DFT results

* β-Ga2O3 in C2/m, C on O's site next to N on O's site, charge +3, at a 3-fold site of O, C1 symmetry, atom: the defect's C, with 1 N, 1 O and 1 Ga as neighbours: r²SCAN (remark: the structure may be metastable in r2SCAN) ωE (stiffest axis, all other atoms clamped) 1177 cm-1, Einstein wavenumber along the intermediate principal axis (all other atoms fixed) 873 cm-1, Einstein-oscillator wavenumber ν̃_E for one atom vibrating along its axis of smallest force constant in an otherwise rigid lattice 535 cm-1
* amorphous InGaZnO4 of low density (5.53 g/cm³), O atom (bonded to 1 In, 1 Ga and 1 Zn; 2.76 Å from the defect) at interstitial H (charge -1; as H on metal; nearest metals Zn at 1.6 Å, Zn at 1.7 Å, In at 2.3 Å, Ga at 3.3 Å and Zn at 3.5 Å): LAK on r2SCAN geometries (remark: such values missed their lab check; a learned potential made the glass; usually not the lowest form at this charge) nuclear quadrupole coupling constant C_Q of ¹⁷O 5.38 MHz
* CaNi12B6 in R-3m, r2SCAN structure: PBEsol + Boltzmann transport with a constant mean free path (remark: the same calculation in r2SCAN missed its lab check) single-band carrier concentration at 295 K from the absolute value of the mean RH 12.4 ×10²² cm⁻³, Hall mobility per nanometre of carrier mean free path (T = 295 K) 0.356 cm² V⁻¹ s⁻¹
* COOH on O-precovered Mo(110) (10.7 O/nm²), 1.12 nm² cell: rev-vdW-DF2 (remark: this method missed its lab check on clean surfaces; the layer has a lower arrangement that the search missed) E_form (ref. H2O(g), CH4(g), H2(g)) 0.66 eV, adsorption energy penalty vs. the clean surface (positive = weaker binding) 0.10 eV
* layered h-Al0.67Sc0.33N (constrained flat) doped with 8.33 cat.% Ca and with O on 8.33% of the anion sites, stress-free, one quasi-random Al28Sc16Ca4N44O4 cell: r2SCAN+rVV10 effective coordination number (ECN) of N 4.4, mean bond distance of N to its bonded neighbours 2.026 angstrom, effective coordination number (ECN) of O 3.7, mean bond distance of O to its bonded neighbours 2.055 angstrom
* a-InGaZnO (In:Ga:Zn = 1:1:2), O vacancy holding one H (charge 0; as H on metal; the missing O was bonded to 2 Ga and 1 Zn; nearest metals In at 1.9 Å, Zn at 2.2 Å, Ga at 2.7 Å, In at 3.0 Å and Ga at 3.1 Å): LAK on r2SCAN geometries (remark: not checked against measurements; a learned potential made the glass; it may ionize in a larger cell; this form is never the stable one in HSE06) standard deviation of the full EPR spectrum due to In, Ga and H hyperfine splittings 427.5 mT, square root of the second central moment of the full EPR spectrum due to In, Ga and H hyperfine interactions without the nucleus contributing most 8.0 mT, unpaired-spin participation ratio relative to the cell size (about 160 atoms) 0.040
* second transition state for hydrolysis of the Ge–Sn bond in the GeSn cluster model Ge(OH)3-SnH3 in water, 3 further explicit waters, in pure water, associative path; at this point: Ge-Sn breaks: B3LYP-D4/C-PCM interatomic distance r(Ge-Sn) for the bond to the departing group 3.569 angstrom, imag. freq. (abs. value) 45 cm-1
* wz-AlN with a cation-site Sc concentration of 12.5%, stress-free, one quasi-random Al42Sc6N48 cell: r2SCAN+rVV10 effective coordination number (ECN) of Al 4.0, mean bond distance of Al to its bonded neighbours 1.897 angstrom, effective coordination number (ECN) of Sc 4.0, mean bond distance of Sc to its bonded neighbours 2.056 angstrom, effective coordination number (ECN) of N 3.9, mean bond distance of N to its bonded neighbours 1.909 angstrom
* 3-atom Mo cluster on the Ti(0001) surface, lowest form found, unreacted with the surface: PBEsol (remark: the same calculation in r2SCAN+rVV10 missed its lab check; rests on an intact structure that is metastable against reacting with the surface; the program warned about an electronic state; the slab's magnetism may be an artefact) formation energy per atom with respect to bulk metal 1.06 eV, Eb = (E_slab + n E_atom − E_cluster/slab)/n 6.06 eV
* a-InGaZnO (In:Ga:Zn = 2:3:1), metal with a share of the trapped electrons at an O vacancy holding one H (charge -1; with two electrons trapped on metals): LAK ΔSCF on r2SCAN geometries (remark: not checked against measurements; a learned potential made the glass; without the cell's charged background, about 0.2 eV higher per unit of positive charge; most sites may ionize in a larger cell; most sites are probably less stable than at charge +1) Ga 2p core-level shift (CLS) averaged over 5 Ga sites and referenced to the mean Ga binding energy in the defect-free film -0.83 eV, minimum Ga 2p core-level binding-energy shift over 5 Ga sites (relative to the Ga mean in the defect-free film) -1.01 eV, XPS binding-energy shift of Ga 2p from the gallium average in the defect-free film (highest value among 5 sites where the probed atom is Ga) -0.53 eV
* β-Si3N4(0001) with Si-H and NH surface densities of 6.0 and 6.0 nm⁻², reaction N-H* + RuO4 → N-RuO3(OH)*, 1.50 nm² cell: HSE06-D3(BJ)//r2SCAN+rVV10 (remark: r2SCAN+rVV10 missed its lab check on barriers) transition-state energy referenced to the reactants at infinite separation 1.05 eV
* 4H-SiC, Si-site Ni (NiSi), 4H polytype, charge -2, spin 1, on the hexagonal site of Si, about C3v symmetry, nucleus: Si with 4 C at 1.83 to 1.91 Å, 3.06 Å from the atom with the most spin, mean of 6 alike: r2SCAN on HSE06 geometries (remark: the isotropic part lacks core polarization) isotropic hyperfine constant a(²⁹Si) -0.23 MHz, axial component b of the ²⁹Si hyperfine tensor (A∥ = a + 2b) 0.33 MHz
* coherent epitaxial Al film on W(110), 3 monolayers: r2SCAN+rVV10 WF 4.05 eV, min. distance, first deposited layer to substrate tungsten atoms 2.66 angstrom, first-layer Bader charge per atom 0.67 e, magnitude of the Hirshfeld spin population N↑ − N↓ per atom in the top layer 0.00 μ_B
* Cu single atom + V_Se(top) in free-standing 1H-WSe2 monolayer: r2SCAN+rVV10 (remark: not checked against measurements; the path crosses beside the opening) through-layer migration barrier for an atom landing on the upper face, relative to its landing site 3.59 eV, Ea for penetration of the sheet from below, from the landing site 1.94 eV
* reaction Ru(dmpd)* → Ru* + dmpd* on Ru(0001), dmpd: 2,4-dimethylpentadienyl: RPBE//rev-vdW-DF2 (remark: this method puts whole depositions too far uphill) ΔE_rxn (species adsorbed separately) 0.05 eV
* CF2 adsorbed on Si(111)-(1×1)-Cl with monolayer Cl termination of the top Si atoms, coverage 0.87 per nm², intact: r2SCAN+rVV10 (remark: at best metastable, as a reacted form is lower in r2SCAN+rVV10) deformation energy of the substrate 0.00 eV, adsorbate distortion energy 0.00 eV, interaction energy of the strained adsorbate and surface in the distortion/interaction analysis -0.14 eV, adsorption energy contribution from nonlocal vdW correlation -0.09 eV, change in zero-point vibrational energy on adsorption 0.02 eV, highest harmonic wavenumber of the adsorbate 1207 cm-1
* isolated neutral Br–Ba atom pair, lowest electronic state found, relative to the separate atoms: scalar-relativistic ωB97M-V (remark: not checked against measurements) E_int at R = 1.3 Å 82.15 eV, E_int at R = 1.4 Å 57.37 eV, E_int at R = 1.5 Å 39.92 eV, E_int at R = 1.6 Å 27.27 eV, E_int at R = 1.8 Å 11.80 eV, E_int at R = 2 Å 3.651 eV
* dissociation of gas-phase GaH(NH3) on electron capture into neutral H and a loose fragment complex of overall formula Ga(NH3)⁻: CCSD(T)//ωB97X-D3(BJ) (remark: not checked against measurements) 0 K thermochemical threshold energy 2.73 eV
* Ag in Fm-3m, decohesion between adjacent (100) planes, cut between atomic planes 2.05 Å apart: r²SCAN areal density of broken bonds 47.5 per nm², constrained (uniaxial-strain) modulus M normal to the plane 122 GPa
* polar orthorhombic (Pca21) ZrO2 with Sn on 6.25% of the cation sites, stress-free, one quasi-random Zr30Sn2O64 cell, uniform polarization reversal with oxygen crossing the cation planes, through Pbcm: r2SCAN+rVV10 transition-state volume per cation 33.01 Å³, calculated VBM–CBM gap (at the transition state) 4.36 eV
* missing O atom near the interface of amorphous SiO2 with amorphous InGaZnO4, 1.2 Å into the amorphous InGaZnO4 from interface 2, total charge +1, reaction: H in the O vacancy → the vacancy + H on a nearby anion: HISS (remark: one path at one site in one model; not checked against measurements) forward activation energy 1.05 eV
* a free-standing (001) film of 3 cation layers cut from θ (C2/m) Al2O3, indexed on a 11.8 × 2.9 × 5.6 Å cell, bare: r2SCAN+rVV10 (remark: not checked against measurements; the k-mesh can miss a band edge) depth of the bulk conduction band minimum below the higher of the two surface vacuum levels 2.80 eV, EA (bulk band edge, lower-vacuum-level surface) 2.16 eV
* a-WO3 surface (4.1 OH nm⁻²) representing the native oxide of tungsten, reaction Ru(C6H6)(chd) → Ru(C6H6)* + chd (Ru(C6H6)(chd) = (benzene)(1,3-cyclohexadiene)ruthenium), 1.46 nm² cell, gas at 10 Pa: transition-state theory on rev-vdW-DF2//r2SCAN+rVV10 (remark: this method missed its lab check on sticking probabilities; a lower path may exist; from a constrained structure, not a true saddle; its electronic state is in doubt; may be too low, as electrons probably enter the slab's coarsely sampled conduction band; one patch of a glass that a learned potential made; with estimated vibrations) log10(net TOF / s⁻¹) at 150 °C, without competing reactions -11.8, log10(net TOF / s⁻¹) at 250 °C, without competing reactions -9.8, log10(net TOF / s⁻¹) at 350 °C, without competing reactions -8.4, log10(net TOF / s⁻¹) at 450 °C, without competing reactions -7.4
* ZrRuAs in P-62m, r2SCAN structure: r2SCAN + SOC + Boltzmann transport with a constant mean free path (remark: not checked against measurements) [ρ(B) − ρ(0)]/ρ(0) (orbital, B ⊥ J, mean of three axes, Bλ = 100 T nm) 2.5 %, [ρ(B) − ρ(0)]/ρ(0) (orbital, B ⊥ J, mean of three axes, Bλ = 1000 T nm) 57 %, longitudinal orbital magnetoresistance Δρ/ρ at Bℓ = 100 T nm, averaged over three axes 1.2 %, longitudinal orbital magnetoresistance Δρ/ρ at Bℓ = 1000 T nm, averaged over three axes 27 %